## PtNi3Ge4 [Pm], +4.5% uniaxial strain along [010]
PBEsol results
calculated band-gap energy: 0.00 eV

## Al3In3P5Sb [P3m1]
PET-MAD-S 1.6 (machine-learned potential) results
formation enthalpy: -0.44 eV/atom